Computed values

Calculations on a neutral Ir_Cr center in MoCr4Ir in No. 216 (pure-element reservoirs, 24-atom supercell) with r2SCAN meta-GGA yield a ΔE_f of -0.49 eV. With r2SCAN meta-GGA, we obtain for a neutral Cu_i center in Ge7S2Se2Te3 in No. 8 (pure-element reservoirs, 56-atom supercell) (remark: doubtful: it includes the strain energy of another functional's geometry) a ΔE_f of 1.84 eV.